DFT results

Compound  Space group  Case  Method  Result  measured
CaZn$_7$Co$_{15}$GaS$_{32}$  R3m  -  r2SCAN meta-GGA  D$_{calc}$ 4.55 g/cm³; energy relative to competing phases 52 meV atom⁻¹; cohesive energy per atom 3.89 eV atom⁻¹  -
platinum tin telluride (PtSn$_2$Te)  P$\bar{3}$m1  -  r2SCAN+rVV10  D$_{calc}$ 8.98 g/cm³; energy relative to competing phases 164 meV atom⁻¹; cohesive energy per atom 4.18 eV atom⁻¹; DOS at E$_F$ 0.35 per eV per atom  -
aluminum oxide (Al$_2$O$_3$)  P$\bar{3}$m1  spin polarization neglected  r2SCAN+rVV10  D$_{calc}$ 3.32 g/cm³; cohesive energy per atom 6.33 eV atom⁻¹  Al2O3 (alumina): density = 3.9 g/cm³; Al2O3 (rhombohedral, R-3c): cohesive energy = 6.38 eV per atom (atomization enthalpy at 298 K, thermochemical cycle)
Li3Ca8Co5Si8O32  P-1  -  r2SCAN meta-GGA  D$_{calc}$ 3.42 g/cm³; cohesive energy per atom 5.84 eV atom⁻¹; DOS at E$_F$ 0.191 per eV per atom  -
hexagonal CaAl$_2$O$_4$  -  -  r2SCAN meta-GGA  D$_{calc}$ 2.94 g/cm³; energy relative to competing phases 20 meV atom⁻¹; cohesive energy per atom 6.25 eV atom⁻¹  CaAl2O4 (phase not stated): density = 2.981 g/cm³ (298 K, monoclinic)
orthorhombic LuYAl2O6 (lutetium yttrium aluminum oxide)  Pmn2_1, no. 31  -  r2SCAN meta-GGA  D$_{calc}$ 6.84 g/cm³; energy relative to competing phases 10 meV atom⁻¹; cohesive energy per atom 6.89 eV atom⁻¹  -
ZrSiSb  P4/nmm  -  r2SCAN meta-GGA  D$_{calc}$ 6.54 g/cm³; energy relative to competing phases 24 meV atom⁻¹; cohesive energy per atom 4.92 eV atom⁻¹; DOS at E$_F$ 0.33 per eV per atom  -
Cs$_2$Pt(TeO$_3$)Cl$_2$  P$\bar{1}$  -  r2SCAN+rVV10  D$_{calc}$ 5.28 g/cm³; energy relative to competing phases 146 meV atom⁻¹; cohesive energy per atom 3.76 eV atom⁻¹  -
bismuth zirconium oxide (Bi$_2$Zr$_5$O$_{13}$)  P2$_1$/c  -  r2SCAN meta-GGA  D$_{calc}$ 6.85 g/cm³; cohesive energy per atom 6.59 eV atom⁻¹  -
Sc$_5$SiTe$_5$  C2/m  -  r2SCAN+rVV10  D$_{calc}$ 5.14 g/cm³; energy relative to competing phases 33 meV atom⁻¹; cohesive energy per atom 4.80 eV atom⁻¹; DOS at E$_F$ 0.27 per eV per atom  -
Y4Rh3Pd9  Pm-3m  -  r2SCAN meta-GGA  D$_{calc}$ 9.92 g/cm³; energy relative to competing phases 64 meV atom⁻¹; cohesive energy per atom 5.10 eV atom⁻¹; DOS at E$_F$ 0.65 per eV per atom  -
lanthanum aluminum boride (La$_2$Al$_2$B$_9$)  I4/mmm  -  DFT (PBEsol)  D$_{calc}$ 4.56 g/cm³; energy relative to competing phases 32 meV atom⁻¹; DOS at E$_F$ 0.20 per eV per atom  -
sodium nickel molybdenum oxide (Na$_2$Ni$_2$Mo$_3$O$_{12}$)  P$\bar{1}$  -  r2SCAN+U  D$_{calc}$ 4.05 g/cm³; energy relative to competing phases 25 meV atom⁻¹  -
intermetallic LiRhZnSn  F$\bar{4}$3m  -  r2SCAN+rVV10  D$_{calc}$ 8.15 g/cm³; energy relative to competing phases 14 meV atom⁻¹; cohesive energy per atom 3.61 eV atom⁻¹; DOS at E$_F$ 0.34 per eV per atom  -
Pd3Cu  Pm-3m  -  r2SCAN meta-GGA  D$_{calc}$ 11.24 g/cm³; energy relative to competing phases 1 meV atom⁻¹; cohesive energy per atom 4.10 eV atom⁻¹; DOS at E$_F$ 1.08 per eV per atom  -
potassium molybdenum oxide (KMo$_4$O$_6$)  P4/mbm  -  DFT (PBEsol)  D$_{calc}$ 6.54 g/cm³; energy relative to competing phases -44 meV atom⁻¹; DOS at E$_F$ 0.35 per eV per atom  -
intermetallic KRh$_8$Ga$_6$Bi$_2$  P4/mmm  -  r2SCAN meta-GGA  D$_{calc}$ 9.47 g/cm³; cohesive energy per atom 4.50 eV atom⁻¹; DOS at E$_F$ 0.193 per eV per atom  -
Sc$_7$Zr$_{11}$HgB$_{34}$Bi  P3m1  -  r2SCAN meta-GGA  D$_{calc}$ 5.87 g/cm³; energy relative to competing phases 31 meV atom⁻¹; DOS at E$_F$ 0.22 per eV per atom  -
BaScHf$_3$Ta$_2$Sb$_3$S$_{18}$  P321  -  r2SCAN meta-GGA  D$_{calc}$ 4.04 g/cm³; cohesive energy per atom 4.92 eV atom⁻¹  -
CaSb$_2$O$_4$  P4$_2$/mbc  -  r2SCAN meta-GGA  D$_{calc}$ 4.40 g/cm³; energy relative to competing phases 52 meV atom⁻¹; cohesive energy per atom 4.62 eV atom⁻¹  -
La3Ir2Cu  Pnma  -  r2SCAN meta-GGA  D$_{calc}$ 9.74 g/cm³; energy relative to competing phases 11 meV atom⁻¹; cohesive energy per atom 5.61 eV atom⁻¹; DOS at E$_F$ 0.53 per eV per atom  -
zinc aluminum sulfide (ZnAl$_2$S$_4$)  I$\bar{4}$  -  r2SCAN meta-GGA  D$_{calc}$ 2.82 g/cm³; energy relative to competing phases -23 meV atom⁻¹; cohesive energy per atom 4.12 eV atom⁻¹  ZnAl2S4 (wurtzite, P63mc): density = 2.65 g/cm³
Mo4Co3  P6/mmm  -  r2SCAN meta-GGA  D$_{calc}$ 9.89 g/cm³; energy relative to competing phases 121 meV atom⁻¹; cohesive energy per atom 5.12 eV atom⁻¹; DOS at E$_F$ 0.72 per eV per atom  -
HfTi2N3  I4/mmm  -  r2SCAN meta-GGA  D$_{calc}$ 8.47 g/cm³; energy relative to competing phases 26 meV atom⁻¹; cohesive energy per atom 6.92 eV atom⁻¹; DOS at E$_F$ 0.37 per eV per atom  -